- LaIr3 (#166), +3% uniaxial strain along [1-100]: r2SCAN (remark: doubtful: the cells may differ in a second way, such as a distortion that only some of them made, so their differences needn't come from the stated change) average nearest-neighbor distance 2.749 Å, minimum first-shell distance around Ir 2.609 Å, distance from Ir to its farthest first-shell neighbor 2.817 Å, mean ε_trans -1.016 %
- ZnSO4 (#62): HSE06@PBE theoretical band gap Eg 5.83 eV
- PtCo3GeS2 (#166): RPBE theoretical band gap Eg 0.00 eV
- CsNaSnF6 (P3m1): LDA (remark: doubtful) hole conductivity effective mass (directional harmonic mean) 6.065 m0